[r2SCAN meta-GGA] Hf2IrAu (space group P4/mmm): zz component of the Hf electric-field-gradient tensor in its principal axis system = 2.71 ×10²¹ V/m², magnitude of CQ(Hf) = 221 MHz, position of the highest-frequency peak in the hafnium NQR spectrum = 47.3 MHz, zz component of the Ir electric-field-gradient tensor in its principal axis system = -7.95 ×10²¹ V/m², asymmetry parameter η of the Ir EFG tensor = 0.00
[r2SCAN meta-GGA] monoclinic Fe6Al5Ge (space group P2/m): second-order elastic constant C44 = 87.1 GPa, second-order elastic constant C55 = 72.4 GPa, second-order elastic constant C66 = 88.1 GPa, second-order elastic constant C15 = -32.3 GPa, second-order elastic constant C25 = 23.1 GPa, second-order elastic constant C35 = -22.4 GPa
[r2SCAN+SOC] FeNi6Sb (space group P-6m2): orbital magnetic moment of iron with spins along c = 0.055 Bohr magnetons, orbital magnetic moment of antimony with spins along c = -0.001 Bohr magnetons, local orbital moment on Fe for spin quantisation along the a axis = 0.064 Bohr magnetons, local orbital moment on Sb for spin quantisation along the a axis = -0.002 Bohr magnetons
[r2SCAN+U shifted to the HSE06 gap] monoclinic RbUCl4 (space group C2/c): absorption coefficient at 589 nm from direct transitions = 2.8 per μm
[r2SCAN+SOC] V2CoIr9 (space group P4/mmm): anisotropy constant K = -2.16 MJ/m³, magnetic anisotropy ΔE = -2.2 meV per magnetic atom
[r2SCAN meta-GGA] tetragonal Rh9Ir2Cu (space group P4/mmm), 193Ir Mössbauer spectrum: nuclear quadrupole splitting of Ir = -0.12 mm/s
[r2SCAN+rVV10] orthorhombic Hg2BeTe3 (space group Cmc21): zz component of the Hg electric-field-gradient tensor in its principal axis system = 2.08 ×10²¹ V/m², asymmetry parameter η of the Hg EFG tensor = 0.96, magnitude of CQ(Hg) = 19.5 MHz, position of the highest-frequency peak in the mercury NQR spectrum = 11.1 MHz
[r2SCAN+rVV10] orthorhombic CsGdHgTe3 (space group Cmcm): zz component of the Hg electric-field-gradient tensor in its principal axis system = -13.2 ×10²¹ V/m², asymmetry parameter η of the Hg EFG tensor = 0.51, magnitude of CQ(Hg) = 123 MHz, position of the highest-frequency peak in the mercury NQR spectrum = 64.3 MHz
[r2SCAN meta-GGA] monoclinic CuAuAl (space group C2/m), 197Au Mössbauer spectrum: nuclear quadrupole splitting of Au = 1.53 mm/s, zz component of the Au electric-field-gradient tensor in its principal axis system = 13.6 ×10²¹ V/m², asymmetry parameter η of the Au EFG tensor = 0.62
[r2SCAN with HSE06 band edges] 4H-silicon carbide, Na_C, Wyckoff site 2b, x = 1/3, y = 2/3, z = 0.44: (3+/2+) defect level above the top of the valence band = 1.14 eV, (3+/2+) defect level below the bottom of the conduction band = 2.00 eV
[r2SCAN meta-GGA] hexagonal CaHgSn (space group P63/mmc): zz component of the Hg electric-field-gradient tensor in its principal axis system = 36.8 ×10²¹ V/m², asymmetry parameter η of the Hg EFG tensor = 0.00
[r2SCAN meta-GGA] tetragonal Ti5IrZn4 (space group P4/mmm), 193Ir Mössbauer spectrum: nuclear quadrupole splitting of Ir = -2.59 mm/s, zz component of the Ir electric-field-gradient tensor in its principal axis system = -16.8 ×10²¹ V/m², asymmetry parameter η of the Ir EFG tensor = 0.00